Calculated properties

| Crystal | Case | Functional | Remark | Result |
|---|---|---|---|---|
| amorphous Al2O3 on amorphous In3GaZn2O8 | O vacancy (charge +2; 2.1 Å into the amorphous Al2O3 from the interface; nearest its centre are Al at 2.2 Å, O at 2.4 Å and O at 2.5 Å) in a stack | PBEsol on HSE06 geometries | atoms' shifts narrowly missed their lab check; one small model of the interface; includes a wider rearrangement of the stack; atoms move off their sites | initial-state Al 2p BE with the defect minus that without it, for one atom 2.2 Å from the defect center 1.42 eV; initial-state O 1s BE with the defect minus that without it, for one atom 2.4 Å from the defect center 0.66 eV; initial-state O 1s BE with the defect minus that without it, for one atom 2.5 Å from the defect center 0.45 eV; initial-state ΔBE(O 1s) due to the defect (single atom, lower ΔBE of 2 site types 2.6 Å from defect center) 0.40 eV; defect-induced ΔE_B(O 1s) (initial state, one atom 2.6 Å from the defect center, higher of 2 distinct values there) 1.21 eV; initial-state Al 2p BE with the defect minus that without it, for one atom 2.7 Å from the defect center 0.28 eV |
| a-Al2O3-coated a-SiO2 | O vacancy with added 2 H (charge +4; 1.4 Å into the amorphous Al2O3 from the interface; nearest its centre are O at 1.8 Å, H at 2.2 Å and O at 2.2 Å) in a stack | PBEsol on HSE06 geometries | atoms' shifts narrowly missed their lab check; one small model of the interface; includes a wider rearrangement of the stack; an unsure alignment; the passivant doesn't stay bonded at the defect | initial-state Al 2p BE with the defect minus that without it, for one atom 4.3 Å from the defect center 2.59 eV; initial-state O 1s BE with the defect minus that without it, for one atom 4.5 Å from the defect center 1.95 eV; initial-state Al 2p BE with the defect minus that without it, for one atom 4.8 Å from the defect center 1.98 eV; initial-state O 1s BE with the defect minus that without it, for one atom 4.8 Å from the defect center 1.60 eV; initial-state Al 2p BE with the defect minus that without it, for one atom 5.7 Å from the defect center 1.66 eV; initial-state O 1s BE with the defect minus that without it, for one atom 5.7 Å from the defect center 1.21 eV |
| amorphous HfO2 on amorphous Al2O3 | O vacancy (charge +2; 4.2 Å into the amorphous Al2O3 from the interface; nearest its centre are Al at 1.9 Å, O at 2.0 Å and O at 2.1 Å) in a stack | PBEsol on HSE06 geometries | atoms' shifts narrowly missed their lab check; one small model of the interface; includes a wider rearrangement of the stack | initial-state Al 2p BE with the defect minus that without it, for one atom 1.9 Å from the defect center 0.68 eV; initial-state O 1s BE with the defect minus that without it, for one atom 2.0 Å from the defect center 1.40 eV; initial-state O 1s BE with the defect minus that without it, for one atom 2.1 Å from the defect center 0.40 eV; initial-state Al 2p BE with the defect minus that without it, for one atom 2.2 Å from the defect center 0.81 eV; initial-state O 1s BE with the defect minus that without it, for one atom 2.4 Å from the defect center 0.47 eV; initial-state O 1s BE with the defect minus that without it, for one atom 2.5 Å from the defect center 0.54 eV |